| Formula | Symmetry | Case | Theory | Remark | Result |
|---|---|---|---|---|---|
| LiCuBi2S6 | R3 | +1.2% biaxial strain in the (0001) plane | DFT (PBEsol) | - | average DOS within approximately ±0.2 eV of the Fermi level 0.685 states/eV per atom; strain-induced change in total energy 1.153 meV per atom; mean in-plane stress σ∥ (positive = tensile) 0.804 GPa |
| Ge1 Mo1 Si3 Ti3 | #6 | +2% biaxial strain in the (001) plane, other dimensions held | DFT (PBE) | - | average DOS within approximately ±0.2 eV of the Fermi level 0.617 states/eV per atom |
| N4 Nb1 Ta1 Zr2 | #187 | -0.75% biaxial strain in the (11-20) plane | DFT (PBEsol) | - | average DOS within approximately ±0.2 eV of the Fermi level 0.375 states/eV per atom; strain-induced change in total energy 2.510 meV per atom; mean in-plane stress σ∥ (positive = tensile) -4.782 GPa |
| Hg1 In1 | #166 | +2.4% biaxial strain in the (0001) plane | DFT (r2SCAN) | - | average DOS within approximately ±0.2 eV of the Fermi level 0.440 states/eV per atom; average vF 12.79 10⁵ m/s |
| C1 N3 Ti4 | #65 | - | DFT-LDA | - | average DOS within approximately ±0.2 eV of the Fermi level 0.369 states/eV per atom |
| Co1 Cr2 Ga1 | #225 | at 4.5 GPa | RPBE | - | average DOS within approximately ±0.2 eV of the Fermi level 1.134 states/eV per atom; average vF 1.829 10⁵ m/s; spin polarization near EF 64.12 %; max. atomic spin moment ms 2.299 μB |
| Ge1 Sb2 Se4 | #166 | +1.5% biaxial strain in the (0001) plane, other dimensions held | DFT (PBEsol) | doubtful | average DOS within approximately ±0.2 eV of the Fermi level 0.347 states/eV per atom |
| C2 N3 Nb3 Zr2 | #107 | +3% biaxial strain in the (100) plane, other dimensions held | DFT (r2SCAN) | - | average DOS within approximately ±0.2 eV of the Fermi level 0.366 states/eV per atom; strain-induced change in total energy 38.42 meV per atom; mean in-plane stress σ∥ (positive = tensile) 16.38 GPa |
| ZrWC | P3m1 | -2.25% biaxial strain in the (11-20) plane, other dimensions held | RPBE | - | average DOS within approximately ±0.2 eV of the Fermi level 0.560 states/eV per atom; average vF 2.263 10⁵ m/s |
| MnP-type RuAs | - | - | DFT (PBEsol) | - | average DOS within approximately ±0.2 eV of the Fermi level 0.654 states/eV per atom |
| Ag1 Sn2 | #225 | - | DFT (r2SCAN) | - | average DOS within approximately ±0.2 eV of the Fermi level 0.491 states/eV per atom; c11 78.08 GPa; c12 54.52 GPa; c44 -1.45 GPa |
| MnSnBi | Fmmm | -2.25% biaxial strain in the (010) plane, other dimensions held | DFT-LDA | - | average DOS within approximately ±0.2 eV of the Fermi level 0.592 states/eV per atom; spin polarization near EF -4.92 %; max. atomic spin moment ms 3.127 μB; strain-induced change in total energy 10.96 meV per atom; mean in-plane stress σ∥ (positive = tensile) -3.848 GPa |